First-principles data

Q: What does DFT-HSE06 give for Sr<sub>6</sub>Co<sub>5</sub>O<sub>15</sub> (C2)?
A: The electronic part of the relative permittivity (ε<sub>el</sub>) is 4.80, the refractive index is 2.19, the n<sub>max</sub> − n<sub>min</sub> is 0.544, the reflectance in the transparent region below the gap is 0.139 and the electronic polarizability is 43.6 Å³ per formula unit.

Q: What does DFT-HSE06 give for Ca<sub>3</sub>NbN<sub>3</sub> (Cmcm)?
A: The electronic part of the relative permittivity (ε<sub>el</sub>) is 8.35, the refractive index is 2.89, the n<sub>max</sub> − n<sub>min</sub> is 1.416, the reflectance in the transparent region below the gap is 0.236 and the electronic polarizability is 20.2 Å³ per formula unit.

Task: estimate the DFT-HSE06 result for NiGaO<sub>3</sub> (P-1).
Answer: electronic part of the relative permittivity (ε<sub>el</sub>) 5.94, refractive index 2.44, n<sub>max</sub> − n<sub>min</sub> 0.413, reflectance in the transparent region below the gap 0.175 and electronic polarizability 7.01 Å³ per formula unit

Q: What does DFT-HSE06 give for CaCoN (P4/mmm)?
A: The electronic part of the relative permittivity (ε<sub>el</sub>) is 10.3, the refractive index is 3.21, the n<sub>max</sub> − n<sub>min</sub> is 0.308, the reflectance in the transparent region below the gap is 0.276 and the electronic polarizability is 8.14 Å³ per formula unit.

Q: What does DFT-r2SCAN give for BaLaBS<sub>4</sub> (P2<sub>1</sub>/m)?
A: The electronic part of the relative permittivity (ε<sub>el</sub>) is 5.49, the ε<sub>0</sub> − ε<sub>∞</sub> is 15.9, the refractive index is 2.34, the n<sub>max</sub> − n<sub>min</sub> is 0.106, the reflectance in the transparent region below the gap is 0.162 and the electronic polarizability is 23.3 Å³ per formula unit.

Q: What does DFT-r2SCAN give for hexagonal InGaO<sub>3</sub> (P6<sub>3</sub>/mmc)?
A: The electronic part of the relative permittivity (ε<sub>el</sub>) is 4.09, the ε<sub>0</sub> − ε<sub>∞</sub> is 7.66, the refractive index is 2.02, the n<sub>max</sub> − n<sub>min</sub> is 0.015, the reflectance in the transparent region below the gap is 0.115 and the electronic polarizability is 6.97 Å³ per formula unit.

Q: What does DFT-HSE06 give for Cu<sub>2</sub>ZnSiTeS<sub>3</sub> (Cm)?
A: The electronic part of the relative permittivity (ε<sub>el</sub>) is 6.83, the refractive index is 2.61, the n<sub>max</sub> − n<sub>min</sub> is 0.103, the reflectance in the transparent region below the gap is 0.199 and the electronic polarizability is 25.0 Å³ per formula unit.

Task: estimate the DFT-r2SCAN result for antiperovskite Mg<sub>3</sub>AsN (Pm-3m).
Answer: electronic part of the relative permittivity (ε<sub>el</sub>) 8.59, ε<sub>0</sub> − ε<sub>∞</sub> 21.9, refractive index 2.93, n<sub>max</sub> − n<sub>min</sub> 0.000, reflectance in the transparent region below the gap 0.241 and electronic polarizability 12.7 Å³ per formula unit